DFT results

Formula  Symmetry  System  Method  Remark  Smallest-magnitude principal value of the ¹⁴N hyperfine tensor [MHz]  Nitrogen-14 hyperfine interaction tensor eigenvalue with the middle absolute value [MHz]  Largest-magnitude principal component of the nitrogen-14 hyperfine interaction [MHz]  Core spin-polarisation contribution to the ¹⁴N Fermi contact term [MHz]
beta-Si$_{3}$N$_{4}$  P6$_{3}$/m  Pt$_{\mathrm{Si}}$ defect, charge -1, spin 1/2, about C1 symmetry, nucleus: N with 2 Si at 1.66 Å and 1 Pt at 2.12 Å, 2.12 Å from the atom with the most spin  HSE06 hybrid DFT  -  37.3  37.8  68.7  -9.70
w-AlN  -  H$_{\mathrm{i}}$-N$_{\mathrm{i}}$ complex, charge -1, spin 1/2, about Cs symmetry, nucleus: N with 4 Al at 1.82 to 2.00 Å, 2.34 Å from the atom with the most spin  HSE06 hybrid DFT  this charge is never the stable one  22.0  22.2  39.9  -5.53
Si$_{2}$N$_{2}$O  Cmc2$_{1}$  V$_{\mathrm{O}}$-V$_{\mathrm{O}}$ complex, charge +1, spin 1/2, about Cs symmetry, nucleus: N with 3 Si at 1.70 to 1.75 Å, 1.7 Å from the atom with the most spin, mean of 2 alike  HSE06 hybrid DFT  this charge is never the stable one  14.3  14.5  23.0  -2.45